Calculated properties

| Formula | Space group | Case | Functional | Remark | Average κ$_{L}$ at 300 K [W/(m K)] | Lattice thermal conductivity perpendicular to the c axis at 300 K [W/(m K)] | Lattice contribution to the c-axis thermal conductivity at 300 K [W/(m K)] | Average κ$_{L}$ at 300 K (isotopically pure) [W/(m K)] | experiment |
|---|---|---|---|---|---|---|---|---|---|
| beta-cristobalite silicon(IV) oxide | I$\bar{4}$2d, No. 122 | under biaxial strain of +1% in the (001) plane | PBEsol | doubtful | 8.789 | 9.119 | 8.130 | 8.802 | unstrained SiO2 (amorphous, vitreous silica): thermal conductivity 1.4 W/(m K) (298 K); unstrained SiO2 (quartz, P3121): thermal conductivity 6.23 W/(m K) (single crystal, in the basal plane, 300 K); unstrained SiO2 (α-quartz, P3121): thermal conductivity 12 W/(m K) (along c, 273 K) |